Simulation summary

Formula & Symmetry & Theory & Result \\
\hline
CuInF5 & C2/c & r2SCAN & second-order elastic constant C44 30.6 GPa; second-order elastic constant C55 63.8 GPa; second-order elastic constant C66 20.8 GPa; second-order elastic constant C15 58.6 GPa; second-order elastic constant C25 -23.8 GPa; second-order elastic constant C35 -15.9 GPa \\
strontium thioaluminate (SrAl2S4) & #66 & r2SCAN & second-order elastic constant C44 18.3 GPa; second-order elastic constant C55 23.3 GPa; second-order elastic constant C66 27.4 GPa \\
potassium pentavanadate (K3V5O14) & #157 & r2SCAN & second-order elastic constant C11 139 GPa; second-order elastic constant C12 74.7 GPa; second-order elastic constant C13 22.8 GPa; second-order elastic constant C33 27.0 GPa; second-order elastic constant C44 13.9 GPa; second-order elastic constant C15 0.3 GPa \\
Ge1 Zr3 & #86 & r2SCAN & second-order elastic constant C16 -1.1 GPa \\
B3 Ba5 Br1 O9 & #20 & r2SCAN & second-order elastic constant C11 123 GPa; second-order elastic constant C12 42.9 GPa; second-order elastic constant C13 51.0 GPa; second-order elastic constant C22 89.0 GPa; second-order elastic constant C23 50.6 GPa; second-order elastic constant C33 90.2 GPa \\
SrPdPt3B & P6/mmm & r2SCAN & second-order elastic constant C11 246 GPa; second-order elastic constant C12 113 GPa; second-order elastic constant C13 108 GPa; second-order elastic constant C33 275 GPa; second-order elastic constant C44 46.5 GPa \\
In1 N1 Ti3 & #65 & r2SCAN & second-order elastic constant C11 255 GPa; second-order elastic constant C12 96.9 GPa; second-order elastic constant C13 88.2 GPa; second-order elastic constant C22 190 GPa; second-order elastic constant C23 84.5 GPa; second-order elastic constant C33 265 GPa \\
Cr1 Fe2 Ga1 N1 & #12 & r2SCAN & second-order elastic constant C44 66.0 GPa; second-order elastic constant C55 73.7 GPa; second-order elastic constant C66 75.4 GPa; second-order elastic constant C15 -0.8 GPa; second-order elastic constant C25 1.0 GPa; second-order elastic constant C35 -2.9 GPa \\
Au2 Pd1 Sn4 & #12 & r2SCAN & second-order elastic constant C11 144 GPa; second-order elastic constant C12 56.3 GPa; second-order elastic constant C13 50.7 GPa; second-order elastic constant C22 106 GPa; second-order elastic constant C23 73.9 GPa; second-order elastic constant C33 112 GPa \\
Fe1 Nb1 P2 & #62 & r2SCAN & second-order elastic constant C11 248 GPa; second-order elastic constant C12 90.5 GPa; second-order elastic constant C13 93.2 GPa; second-order elastic constant C22 335 GPa; second-order elastic constant C23 120 GPa; second-order elastic constant C33 271 GPa \\
Y3AlS6 & Cmc21 & r2SCAN & second-order elastic constant C44 25.3 GPa; second-order elastic constant C55 27.1 GPa; second-order elastic constant C66 24.8 GPa \\
N4 Sc1 Zr3 & #221 & r2SCAN & second-order elastic constant C11 528 GPa; second-order elastic constant C12 117 GPa; second-order elastic constant C44 150 GPa \\
Li4 O5 Se1 & #15 & r2SCAN & second-order elastic constant C46 -17.6 GPa \\
Te5 V1 & #63 & r2SCAN+rVV10 & second-order elastic constant C11 78.3 GPa; second-order elastic constant C12 6.8 GPa; second-order elastic constant C13 27.1 GPa; second-order elastic constant C22 29.7 GPa; second-order elastic constant C23 5.6 GPa; second-order elastic constant C33 77.8 GPa \\
Ge1 Si15 & #1 & r2SCAN & second-order elastic constant C11 176 GPa; second-order elastic constant C12 54.1 GPa; second-order elastic constant C13 56.5 GPa; second-order elastic constant C22 196 GPa; second-order elastic constant C23 36.0 GPa; second-order elastic constant C33 194 GPa \\
Hf1 Sc3 & #25 & r2SCAN & second-order elastic constant C11 128 GPa; second-order elastic constant C12 34.4 GPa; second-order elastic constant C13 45.9 GPa; second-order elastic constant C22 121 GPa; second-order elastic constant C23 36.6 GPa; second-order elastic constant C33 123 GPa \\
C2H6Br2SSe & #14 & r2SCAN+rVV10 & second-order elastic constant C46 -0.4 GPa \\
Bi1 Pd4 Pt2 & #12 & r2SCAN & second-order elastic constant C46 8.3 GPa \\
LuYO3 & C2 & r2SCAN & second-order elastic constant C44 78.6 GPa; second-order elastic constant C55 58.9 GPa; second-order elastic constant C66 78.6 GPa; second-order elastic constant C15 0.3 GPa; second-order elastic constant C25 0.0 GPa; second-order elastic constant C35 0.2 GPa \\
Y4Zr3O12 & P-1 & r2SCAN & second-order elastic constant C11 276 GPa; second-order elastic constant C12 133 GPa; second-order elastic constant C13 126 GPa; second-order elastic constant C22 295 GPa; second-order elastic constant C23 109 GPa; second-order elastic constant C33 231 GPa \\
In3 Ni1 Ru2 Sc3 & #189 & r2SCAN & second-order elastic constant C11 162 GPa; second-order elastic constant C12 116 GPa; second-order elastic constant C13 94.2 GPa; second-order elastic constant C33 137 GPa; second-order elastic constant C44 50.6 GPa \\
Nb4Co5Sb5 & I-4 & r2SCAN & second-order elastic constant C16 5.3 GPa \\
Ti2SnS4 & C2/m & r2SCAN & second-order elastic constant C11 103 GPa; second-order elastic constant C12 30.3 GPa; second-order elastic constant C13 27.3 GPa; second-order elastic constant C22 136 GPa; second-order elastic constant C23 33.2 GPa; second-order elastic constant C33 104 GPa \\
Au6 Ba1 Ca5 & #10 & r2SCAN & second-order elastic constant C11 80.6 GPa; second-order elastic constant C12 38.8 GPa; second-order elastic constant C13 32.9 GPa; second-order elastic constant C22 76.8 GPa; second-order elastic constant C23 36.7 GPa; second-order elastic constant C33 78.3 GPa \\
Au3 P7 Si1 & #11 & r2SCAN & second-order elastic constant C46 -11.5 GPa \\
C16H12MnN2O4 & #2 & r2SCAN+rVV10 & second-order elastic constant C24 8.4 GPa; second-order elastic constant C25 -0.4 GPa; second-order elastic constant C26 3.1 GPa; second-order elastic constant C34 26.8 GPa; second-order elastic constant C35 -26.7 GPa; second-order elastic constant C36 -16.4 GPa \\
Cu2PSe3 & Imm2 & r2SCAN & second-order elastic constant C44 41.2 GPa; second-order elastic constant C55 26.3 GPa; second-order elastic constant C66 21.6 GPa \\
Al1 Cu1 Fe1 O4 & #4 & r2SCAN+U & second-order elastic constant C44 95.8 GPa; second-order elastic constant C55 50.1 GPa; second-order elastic constant C66 100 GPa; second-order elastic constant C15 9.0 GPa; second-order elastic constant C25 -16.9 GPa; second-order elastic constant C35 19.8 GPa \\
Ca2 Ir1 Pt1 Sn4 & #38 & r2SCAN & second-order elastic constant C11 111 GPa; second-order elastic constant C12 88.4 GPa; second-order elastic constant C13 41.3 GPa; second-order elastic constant C22 150 GPa; second-order elastic constant C23 42.6 GPa; second-order elastic constant C33 106 GPa \\
Ce1 S6 Tm3 & #11 & r2SCAN & second-order elastic constant C44 39.6 GPa; second-order elastic constant C55 38.8 GPa; second-order elastic constant C66 26.1 GPa; second-order elastic constant C15 0.6 GPa; second-order elastic constant C25 -0.3 GPa; second-order elastic constant C35 -10.0 GPa \\
Fe2 Pt1 & #12 & r2SCAN & second-order elastic constant C11 242 GPa; second-order elastic constant C12 202 GPa; second-order elastic constant C13 139 GPa; second-order elastic constant C22 213 GPa; second-order elastic constant C23 182 GPa; second-order elastic constant C33 267 GPa \\
La10 Si17 & #44 & r2SCAN & second-order elastic constant C11 138 GPa; second-order elastic constant C12 57.1 GPa; second-order elastic constant C13 58.0 GPa; second-order elastic constant C22 133 GPa; second-order elastic constant C23 31.9 GPa; second-order elastic constant C33 137 GPa \\